{"compound": "ordered Hf2.5Ti0.5MoN4", "space_group": "P2/m", "method": "r2SCAN", "remark": "doubtful: the cell and its end members may not have kept one structure", "alloy formation enthalpy from the R-3m parent compounds Ti3MoN4 and Hf3MoN4 [meV atom⁻¹]": -2.033}